* non-crystalline Si3N4 functionalized with NH2 at 4.3 groups/nm² and NH at 4.3 groups/nm², C atom (in C2H6In; bonded to 3 H and In; one of 2 alike) of reacted InMe3 (split into C2H6In (on N) and CH3 (on Si)), surface coverage 0.86 nm⁻²: r2SCAN+rVV10 (remark: one small patch, and a learned potential made the glass; the surface is metastable, as it has a lower form; other products may be lower) C–H bond length 1.09 Å, C–In bond length 2.15 Å, height h above the top non-H atom of the adsorbate-free slab 1.2 Å
* hydroxylated (-111) face of monoclinic-phase HfO2 bearing 2.3 terminal and 2.3 bridging OH groups per square nanometer, C atom (bonded to H, N and C, and to Hf of the surface) of intact adsorbed pyrrole, surface coverage 0.76 nm⁻²: r2SCAN+rVV10 C–H bond length 1.08 Å, C–N bond length 1.38 Å, bonded C–C distance 1.39 Å, C(adsorbate)-Hf(surface) bond distance 2.74 Å, height h above the top non-H atom of the adsorbate-free slab 1.1 Å
* 0.5 ML O(3-fold hollow)/Mo(110)-(2×1), C atom (bonded to H and 2 N; C-N 1.34 Å) of intact adsorbed 1,2,4-triazole, surface coverage 0.89 nm⁻²: r2SCAN+rVV10 C–H bond length 1.08 Å, height h above the top non-H atom of the adsorbate-free slab 2.1 Å
* Si(100)-(2×1), with one H on each dimer atom, C atom (in C5H6F3O2; bonded to 3 H and C) of reacted trifluoroacetylacetone (enol) (turned into C5H6F3O2 (with H from the slab, on Si)), coverage 0.85 per nm²: r2SCAN+rVV10 (remark: other products may be lower) C–H bond length 1.09 Å, bonded C–C distance 1.49 Å, height h above the top non-H atom of the adsorbate-free slab 5.1 Å
* silanol-terminated SiO2 (α-cristobalite, (101) face) with 4.9 single ≡Si–OH sites per nm², C atom (in C2H7HfO3Zn; bonded to 2 H, C and Zn) of the adsorbed product of the step Hf-O-H* + ZnEt2 → Hf-O-ZnEt* + C2H6 (earlier: HfCl4 binds at O-H and loses Cl as HCl, then H2O replaces the grafted group's Cl with OH, releasing HCl (three times)), surface coverage 0.61 nm⁻²: r2SCAN+rVV10 (remark: the product may have lower forms) C–H bond length 1.09 Å, bonded C–C distance 1.53 Å, C–Zn bond length 1.92 Å, height h above the top non-H atom of the adsorbate-free slab 2.4 Å
* gaseous 2,2,6,6-tetramethyl-3,5-heptanedione (enol) (Hthd), C atom (bonded to 3 H and C; C-C 1.54 Å; the lower in binding energy of 2 such; one of 3 alike), gas phase, single molecule: r2SCAN+rVV10 C–H bond length 1.09 Å
* pristine TiN (100) facet, C atom (bonded to H and 2 O) of intact adsorbed HCOOH, surface coverage 0.86 nm⁻²: r2SCAN+rVV10 (remark: at best metastable, as a reacted form is lower) C–H bond length 1.10 Å, shortest C–O bond length 1.23 Å, distance from C to its farthest bonded O neighbor 1.29 Å, height h above the top non-H atom of the adsorbate-free slab 2.9 Å
* gaseous (tert-butyl)phosphine (PH2(tBu)), C atom (bonded to 3 H and C; one of 3 alike), gas phase, single molecule: r2SCAN+rVV10 C–H bond length 1.09 Å, bonded C–C distance 1.53 Å
* bare Pnma-NiSi(010) (shortest cell edge along b), C atom (in C2H5Ga; bonded to 2 H, C and Ga) of reacted GaEt3 (split into C2H5Ga (on Ni) and 2 × C2H5 (on Si)), surface coverage 0.89 nm⁻²: r2SCAN+rVV10 (remark: the thin slab distorts; the surface is metastable, as it has a lower form; other products may be lower) C–H bond length 1.09 Å, bonded C–C distance 1.53 Å, C–Ga bond length 1.97 Å, height h above the top non-H atom of the adsorbate-free slab 3.8 Å
* SH/H-terminated Ge(100)-(2×1) (one of each per dimer, all SH on the same side of the dimer row), C atom (in C3H9Si; bonded to 3 H and Si; one of 3 alike) of the adsorbed product of the step S-H* + SiMe3(NMe2) → S-SiMe3* + HNMe2, surface coverage 0.78 nm⁻²: r2SCAN+rVV10 (remark: the product may have lower forms) C–H bond length 1.09 Å, C–Si bond length 1.87 Å, height h above the top non-H atom of the adsorbate-free slab 1.3 Å
* am-Al2O3 with a surface OH concentration of 7.2 per nm², C atom (in a molecule with no bond to the surface; bonded to H, C and S; one of 2 alike) of intact adsorbed thiophene, surface coverage 0.90 nm⁻²: r2SCAN+rVV10 (remark: one small patch, and a learned potential made the glass; the surface is metastable, as it has a lower form; a bond of the surface opens) C–H bond length 1.08 Å, bonded C–C distance 1.37 Å, C–S bond length 1.71 Å, height h above the top non-H atom of the adsorbate-free slab 0.3 Å
* bare CoSi2(111), ending in a Si-Co-Si trilayer, C atom (bonded to 3 H and Si; one of 3 alike) of intact adsorbed SiMe3(OMe), coverage 0.91 per nm²: r2SCAN+rVV10 C–H bond length 1.09 Å, C–Si bond length 1.85 Å, height h above the top non-H atom of the adsorbate-free slab 3.3 Å
* bare Ir(111), C atom (in C8H13Pt; bonded to 3 H and Pt; one of 2 alike) of the adsorbed product of the step Pt(MeCp)Me3 → Pt(MeCp)Me2* + Me*, coverage 0.98 per nm²: r2SCAN+rVV10 (remark: the product may have lower forms) C–H bond length 1.09 Å, C–Pt bond length 2.09 Å, height h above the top non-H atom of the adsorbate-free slab 3.4 Å
* gaseous trimethylantimony (SbMe3), C atom (bonded to 3 H and Sb; one of 3 alike), gas phase, single molecule: r2SCAN+rVV10 C–H bond length 1.09 Å, C–Sb bond length 2.16 Å
* bare C54-TiSi2(001), C atom (bonded to H, 2 C and Mg, and to Ti of the surface) of intact adsorbed MgCp2, coverage 0.64 per nm²: r2SCAN+rVV10 (remark: the thin slab distorts; the surface is metastable, as it has a lower form; partly dissociated, with a bond stretched by over 18%) C–H bond length 1.10 Å, bonded C–C distance 1.43 Å, C–Mg bond length 2.52 Å, C(adsorbate)-Ti(surface) bond distance 2.49 Å, height h above the top non-H atom of the adsorbate-free slab 2.5 Å
* adsorbate-free W(110), C atom (in C8H23N4Zr; bonded to H and N, and to 3 W of the surface) of reacted Zr(NMe2)4 (split into C8H23N4Zr (on W) and H (on W)), surface coverage 0.88 nm⁻²: r2SCAN+rVV10 (remark: other products may be lower) C–H bond length 1.10 Å, C–N bond length 1.47 Å, distance from C to the nearest surface W atom 2.16 Å, longest C–W bond length to the surface 2.46 Å, height h above the top non-H atom of the adsorbate-free slab 1.6 Å